DFT results

[DFT-r2SCAN] Si(100) with a CoSi₂ overlayer: interface energy = 1.25 J/m²
[DFT-r2SCAN] ZnSe(001) with a Re overlayer: interface energy = 1.71 J/m²
[DFT-r2SCAN] Si(100) with a Gd₅Si₃ overlayer: interface energy = 0.408 J/m²
[DFT-r2SCAN] CdTe(110) with a Ru overlayer: interface energy = 1.84 J/m²
[DFT-r2SCAN] AlAs(001) with a HfSi₂ overlayer: interface energy = 0.142 J/m²
[DFT-r2SCAN] α-FeSi2 on Si(111): interface energy = 1.39 J/m²
[DFT-r2SCAN] Pt2Ge on BeTe(110): interface energy = 0.703 J/m²
[DFT-r2SCAN] InGaP₂(110) with a Sm overlayer: interface energy = -3.25 J/m²
[DFT-r2SCAN] Ge(110) with a TiSi overlayer: interface energy = 1.13 J/m²
[DFT-r2SCAN] SiGe(100) with an YSi overlayer: interface energy = 0.823 J/m²
[DFT-r2SCAN] Ga₂AsP(001) with a Ta overlayer: interface energy = 0.292 J/m²
[DFT-r2SCAN] AlSb(001) with a Sb overlayer: interface energy = 0.610 J/m²
[DFT-r2SCAN] Os on InAlP2(001): interface energy = 1.56 J/m²
[DFT-r2SCAN] Si(100) with a Sr₅Si₃ overlayer: interface energy = 0.216 J/m²
[DFT-r2SCAN] CdSe(0001) with a Pt overlayer: interface energy = 0.801 J/m²
[DFT-r2SCAN] Si(111) with a Hf₅Ge₃ overlayer: interface energy = 0.682 J/m²
[DFT-r2SCAN] Si(110) with a HfSi₂ overlayer: interface energy = 1.25 J/m²
[DFT-r2SCAN] Gd on SiGe(110): interface energy = -2.74 J/m²
[DFT-r2SCAN] GaAs(100) with an Al overlayer: interface energy = 0.614 J/m²
[DFT-r2SCAN] Mg on GaAs(110): interface energy = -0.182 J/m²
[DFT-r2SCAN] CdSe(0001) with a ZrSi overlayer: interface energy = -0.335 J/m²
[DFT-r2SCAN] Ge(100) with a La overlayer: interface energy = -3.05 J/m²
[DFT-r2SCAN] Si(111) with a Gd₃Si₅ overlayer: interface energy = 0.281 J/m²
[DFT-r2SCAN] PdGe on Cd2SeTe(001): interface energy = 0.596 J/m²